Calculated properties

LDA predicts that B₄Sb₃As (space group P-43m) (remark: doubtful: it includes the strain energy of another functional's geometry) has a ΔH_mix relative to BAs (F-43m) and BSb (F-43m) of 42.86 meV per atom.